Computed values

[r2SCAN+rVV10] a-Se46Ge28Te20As6 (remark: a learned potential made the glass): density = 4.607 g/cm³, Young's modulus = 19.4 GPa, mean coordination = 2.62, mean bond length = 2.464 Å, formation energy = -0.108 eV/atom
[DFT-r2SCAN] amorphous Zr65Cu25Al10 alloy (remark: a learned potential made the glass): density = 6.588 g/cm³, mean coordination = 12.1, mean bond length = 3.022 Å, formation energy = -0.0714 eV/atom
[r2SCAN+rVV10] a-ZnO-GeO2-In2O3 (molar ratio 72.2:24.7:3.1) (remark: a learned potential made the glass): density = 5.369 g/cm³, Young's modulus = 88.7 GPa, mean coordination of the cations = 4.35, mean bond length = 1.948 Å, formation energy = -1.65 eV/atom
[r2SCAN+rVV10] a-ZnO-GeO2-SiO2-Ga2O3 (molar ratio 55.7:30.9:10.3:3.1) (remark: a learned potential made the glass): density = 4.731 g/cm³, Young's modulus = 80.0 GPa, mean coordination of the cations = 4.35, mean bond length = 1.890 Å, formation energy = -1.84 eV/atom
[r2SCAN+rVV10] a-Se67Ge33 (remark: a learned potential made the glass): density = 4.083 g/cm³, Young's modulus = 15.2 GPa, mean coordination = 2.66, mean bond length = 2.381 Å, formation energy = -0.191 eV/atom
[r2SCAN+rVV10] a-Al0.5Hf0.5O0.7N0.7 (remark: a learned potential made the glass): density = 6.932 g/cm³, Young's modulus = 164 GPa, mean coordination of the cations = 4.96, mean bond length = 2.009 Å, formation energy = -2.44 eV/atom
[DFT-r2SCAN] amorphous W50Ni32P18 alloy (remark: a learned potential made the glass): density = 14.19 g/cm³, mean coordination = 11.8, mean bond length = 2.667 Å, formation energy = 0.0148 eV/atom
[r2SCAN+rVV10] a-SiO2-Al2O3 (molar ratio 71.8:28.2) (remark: a learned potential made the glass): density = 2.533 g/cm³, Young's modulus = 86.5 GPa, mean coordination of the cations = 4.12, mean bond length = 1.696 Å, formation energy = -3.02 eV/atom
[r2SCAN+rVV10] a-SiO2-K2O-Al2O3 (molar ratio 85.1:10.9:4) (remark: a learned potential made the glass): density = 2.323 g/cm³, Young's modulus = 56.8 GPa, mean coordination of the cations = 4.60, mean bond length = 2.020 Å, formation energy = -2.93 eV/atom
[a learned potential] a-S66Ge25As9: density = 2.530 g/cm³, number density = 33.07 atoms/nm³, mean coordination = 2.598
[r2SCAN+rVV10] a-TiO2-Bi2O3-PbO (molar ratio 72.2:11.1:16.7) (remark: a learned potential made the glass): density = 5.855 g/cm³, Young's modulus = 80.6 GPa, mean coordination of the cations = 5.67, mean bond length = 2.124 Å, formation energy = -2.74 eV/atom
[r2SCAN+rVV10] a-Bi2O3-Nb2O5-TiO2-HfO2 (molar ratio 22.3:21.6:40.3:15.8) (remark: a learned potential made the glass): density = 6.430 g/cm³, Young's modulus = 87.7 GPa, mean coordination of the cations = 5.88, mean bond length = 2.108 Å, formation energy = -2.71 eV/atom